DFT results

| crystal | space group | case | functional | remark | result |
|---|---|---|---|---|---|
| Si dangling bond with two Si and one O back bonds near the Si(001)/SiO₂ interface | - | 1.2 Å into the Si from interface 1, total charge 0, reaction: Si• + HCl → Si-Cl + H | LC-ωPBE | one path at one site in one model; the released atom ends up bonded, not free; an end point may not be fully relaxed; the path dips below its start; not checked against measurements | ΔEIS vs. DB⁰ + HCl(g) 0.48 eV |
| carborundum | P6₃mc, hexagonal | As on Si's site at the Si core of the basal 30° Shockley partial, 4H polytype, Burgers vector 1/3⟨1-100⟩, line along ⟨11-20⟩, glide plane (0001), core structure: glide set, with its core atoms paired along the line, one defect per 12.3 Å of line | DFT-r2SCAN | this method missed its lab check in Si | binding energy to the dislocation (positive = attractive) at a Fermi level 0.44 eV above the VBM 0.81 eV; binding energy to the dislocation (positive = attractive) at a Fermi level 2.44 eV above the VBM 0.81 eV |
| a-InGaZnO₄ with OH coverage of 6.9 nm⁻² | - | surface Ga atom (bonded to 5 O; 4.4 Å below the adsorbate-free surface's top heavy atom) beside reacted H2S (split into SH (on Zn) and H (on O)), adsorbate coverage of 0.86 per nm² | r²SCAN ΔSCF on r²SCAN+rVV10 geometries | its lab check passed, but had no case like this; one small patch, and a learned potential made the glass; the surface is metastable, as it has a lower form; other products may be lower | Ga 2p3/2 relative binding energy (substrate line set to zero) 0.12 eV; initial-state Ga 2p3/2 chemical shift referenced to the substrate signal -0.01 eV; Ga 2p3/2 core-level shift from the substrate line (final-state part only) 0.13 eV |
| monoclinic hafnium dioxide | - | Ta_Hf, charge -1, spin 1, about C1 symmetry, nucleus: O with 3 Hf at 2.13 to 2.23 Å and 1 Ta at 2.21 Å, 2.21 Å from the atom with the most spin | r²SCAN on HSE06 geometries | - | electric quadrupole interaction constant eQV_zz/h of O-17 -0.92 MHz; spin density integrated over the atom's Voronoi cell 0.077 electrons |
| amorphous indium gallium zinc oxide with an atomic ratio of In:Ga:Zn = 4:1:1 | - | O atom (bonded to 2 In and 2 Zn; 2.89 Å from the defect) at interstitial H (charge +1; as a hydroxyl; nearest metals Zn at 2.2 Å, Zn at 2.3 Å, In at 2.7 Å, In at 2.7 Å and In at 2.8 Å) | LAK on r²SCAN geometries | such values missed their lab check; a learned potential made the glass; includes a lasting rearrangement of the glass | ¹⁷O quadrupole coupling C_Q (eQV_zz/h) -2.64 MHz |
| gas-phase reaction Al(CH3CH(CH2)CH3)2(CH3) → Al(CH3CH(CH2)CH3)(CH3CHCH2)(CH3) + CH3 | - | - | a collision-limit estimate on CCSD(T)//PBE0-D3(BJ) with Lindemann falloff | not checked against measurements | upper-limit log10 k (k in s⁻¹) at 300 °C with 100 Pa of N₂ as bath gas -10.1 |
| Rh_W point defect in suspended monolayer 2H-WSe₂ | - | - | rev-vdW-DF2 | not checked against measurements | neutral defect formation energy E_f with respect to fcc rhodium and bcc tungsten 2.78 eV |
| tetragonal GeSi3 | #115 | Gd-on-Ge substitution, ordered alloy | DD-RSH-CAM | this method missed its lab check | highest stable charge state 1 e; lowest stable charge state q -1 e |
| δ′-niobium mononitride | - | r2SCAN-optimized geometry | HSE06 + Boltzmann transport with a constant relaxation time | the same calculation in r2SCAN missed its lab check on Hall coefficients for a constant mean free path; a component's sign depends on the scattering that is assumed | ordinary low-field Hall coefficient RH for B ∥ a at 295 K (negative for electrons) 4.30 ×10⁻¹⁰ m³/C; low-field ordinary Hall coefficient RH at 295 K for B ∥ c 4.34 ×10⁻¹⁰ m³/C; directional mean of the ordinary Hall coefficient for ωcτ ≪ 1 at 295 K (RH < 0 for electrons) 4.31 ×10⁻¹⁰ m³/C |
| 0.25 ML O(hcp)/Ru(0001)-(2×2) | - | Si atom (bonded to 3 H and N; Si-N 1.74 Å; one of 2 alike) of intact adsorbed trisilylamine, adsorbate coverage of 0.99 per nm² | PBEsol ΔSCF on r²SCAN+rVV10 geometries | its lab check passed, but had no case like this; at best metastable, as a reacted form is lower | EB(Si 2p3/2) (EF = 0, calibrated to one experimental line) 101.00 eV |
| otherwise clean Ge(001)-2×1 with an in-plane strain of +1.5% | - | reaction H* + H* → H2(g) (recombinative desorption) at the two atoms of one dimer (Ge-H and Ge-H), 2.64 nm² supercell | r²SCAN+rVV10 | not checked against measurements | reaction energy ΔEr to the isolated products 1.25 eV; reaction energy with products still adsorbed 1.19 eV; E_des of the gaseous product 0.06 eV |
| reaction acac* + HI* → Hacac* + I* on Ni(111) | - | Hacac: acetylacetone (enol), acac: acetylacetonate | rev-vdW-DF2 | - | I-H bond length in the transition state (breaking bond) 1.71 Å; O–H distance in the transition state, forming bond 4.39 Å; imaginary frequency of the transition state (magnitude, rigid slab) 40 cm-1; net Bader charge on the adsorbate in the activated complex -0.93 e; ZPE correction to the forward barrier -0.03 eV |
| ring opening of adsorbed cyclo[CCCHCHCH] to adsorbed CCHCHCHC on Si-terminated Mo₃Si(110) | - | - | harmonic transition-state theory on optB88-vdW//rev-vdW-DF2 | the same calculation in rev-vdW-DF2 missed its lab check on barriers | log10(kf/s⁻¹) at 200 °C 2.4; log10(kf/s⁻¹) at 300 °C 4.3; log10(kf/s⁻¹) at 400 °C 5.6; log10 of the reverse rate constant in s⁻¹ at 300 °C 5.7 |
| bare Cu(111) | - | isopropanol adsorbed, 0.88 nm² cell, gas at 10 Pa | transition-state theory on rev-vdW-DF2//r²SCAN+rVV10 | this method missed its lab check on desorption | log₁₀ of the equilibrium fractional surface coverage of the undissociated molecule at 250 °C, reactions excluded -7.6 |
| gas-phase reaction Si(nPr)(OMe)3 → Si(OMe)3 + nPr | - | - | a collision-limit estimate on PBE0-D3(BJ) | not checked against measurements | log10 of the upper limit to the high-pressure-limit rate constant (s⁻¹) at 200 °C -21.0; log10 of the upper limit to the high-pressure-limit rate constant (s⁻¹) at 300 °C -13.8; log10 of the upper limit to the high-pressure-limit rate constant (s⁻¹) at 400 °C -8.7 |
| tetragonal (P42/nmc) Hf0.5Zr0.5O2 with La on 12.5% of the cation sites and Nb on 12.5% of the cation sites | - | stress-free, one quasi-random Hf12Zr12La4Nb4O64 cell | HSE06 on r²SCAN+rVV10 geometries | not checked against measurements | calculated band gap (counting any defect levels) 4.77 eV |